crystal & space group & functional & remark & result \\
\hline
MnCo$_{5}$ & P-62m & r²SCAN & has imaginary modes; without LO-TO splitting & highest zone-center phonon frequency 274 cm-1 \\
ScRh2IrB & P4/mmm & r²SCAN & - & field gradient Vzz (Rh) -2.49 ×10²¹ V/m² \\